Calculated properties

With HSE (32% exact exchange), we obtain for S in Al48N48 at −1% strain a formation energy relative to the unstrained binary compounds of 14 meV per cation. With HSE (32% exact exchange), we obtain for Sn in Al36Ga12N48 at +2% strain a formation energy relative to the unstrained binary compounds of 15 meV per cation.